Calculated properties

Calculations on WTe2 on HfSe2 with r2SCAN+rVV10 with HSE06 band edges (remark: unreliable, as it has next to no gap; this method failed a lab check: barrier for holes) yield an E$_v$(HfSe$_2$) - E$_v$(WTe$_2$) of -1.06 eV.
Calculations on PbI2 on MoO3 with r2SCAN+rVV10 with HSE06 band edges (remark: unreliable, as it has next to no gap; this method failed a lab check: barrier for holes) yield an E$_v$(MoO$_3$) - E$_v$(PbI$_2$) of -2.39 eV.